IPW (No. 187) by PBE+D3(BJ) → atomic volume 19.7 Å³ per atom
MgSn₂O₃ (magnesium tin oxide), 2D sheet, uniaxial Δa/a0 = +1%, with a the shortest lattice vector by r2SCAN → strain energy Es 0.868 meV/atom, 2D uniaxial stress σ (positive in tension) 0.895 N/m